DFT results

According to HISS, FeCo2In2Ga2 (space group Fmmm) (remark: doubtful) has an energy of mixing from FeCo2In4 and FeCo2Ga4 in the I4/mmm structure of 38.19 meV/atom.